DFT results

Compound & Symmetry & Case & Functional & Remark & Result \\
\hline
Si (silicon) & Fd$\bar{3}$m & in tension along [100], other stresses relaxed & r²SCAN & - & separation of the neighboring silicon atoms pulled apart most under tensile loading to 12.5% strain 2.421 Å; separation of the neighboring silicon atoms pulled apart most under tensile loading to 15% strain 2.438 Å; separation of the neighboring silicon atoms pulled apart most under tensile loading to 17.5% strain 2.456 Å; separation of the neighboring silicon atoms pulled apart most under tensile loading to 20% strain 2.475 Å; separation of the neighboring silicon atoms pulled apart most under tensile loading to 22.5% strain 2.495 Å; separation of the neighboring silicon atoms pulled apart most under tensile loading to 25% strain 2.513 Å \\
CoSi$_2$ (cobalt disilicide) & Fm$\bar{3}$m & fluorite-type structure, in biaxial tension in (110), equal strains in the plane, free along its normal & r²SCAN & past the first instability in r2SCAN & d(Si–Si) of the most stretched bond at a biaxial strain of 14% 3.475 Å; d(Si–Si) of the most stretched bond at a biaxial strain of 14.5% 3.517 Å; d(Si–Si) of the most stretched bond at a biaxial strain of 15% 3.558 Å; d(Si–Si) of the most stretched bond at a biaxial strain of 16% 3.639 Å \\
WSi2 & I4/mmm & C11b structure, in shear on (001) along [100], other stresses relaxed & r²SCAN & - & bond length d of the most stretched Si–Si pair at a shear strain of 0% 2.628 Å; bond length d of the most stretched Si–Si pair at a shear strain of 1.4% 2.642 Å; bond length d of the most stretched Si–Si pair at a shear strain of 3.5% 2.664 Å; bond length d of the most stretched Si–Si pair at a shear strain of 7% 2.702 Å; bond length d of the most stretched Si–Si pair at a shear strain of 10.5% 2.743 Å; bond length d of the most stretched Si–Si pair at a shear strain of 14% 2.782 Å \\
MoSi2 & I4/mmm & C11b structure, under a constant hydrostatic pressure of 4 GPa, in tension along [100], other stresses relaxed, stress and strain counted from the hydrostatic state & r²SCAN & past the first instability in r2SCAN & separation of the neighboring silicon atoms pulled apart most under tensile loading to 15% strain 2.731 Å; separation of the neighboring silicon atoms pulled apart most under tensile loading to 16.2% strain 2.741 Å; separation of the neighboring silicon atoms pulled apart most under tensile loading to 17.5% strain 2.751 Å; separation of the neighboring silicon atoms pulled apart most under tensile loading to 20% strain 2.766 Å \\